Calculations on Fe2P-type BaCl<sub>2</sub> (-3% uniaxial deformation along [0001]) with PBEsol (remark: without LO-TO splitting) yield a highest Γ-point phonon frequency of 220 1/cm. Calculations on Zn5Ge (R32) with PBE yield a mean atomic volume of 16.9 Å3/atom.